Computed values

## diffusion of the Si self-interstitial along the (101) twin boundary in MnP-type NiSi
RPBE results
remark: not checked against measurements; the defect's lowest form includes an antisite, and might come apart
E_segr vs the same defect in bulk NiSi (<0 = bound): -2.63 eV